{"formula": "P4/mmm TaRu(110) on Fd-3m HfW2(111), fit 3", "xc": "r2SCAN+rVV10", "ideal work of separation [J/m2]": 5.90, "minimum interfacial distance [Å]": 2.54, "work function difference (TaRu minus HfW2) [eV]": -0.392}